DFT results

Q: What does r2SCAN+rVV10 give for La2SnS5 (space group Pbam, No. 55)?
A: The total magnetic moment per atom is 0.00 μB per atom.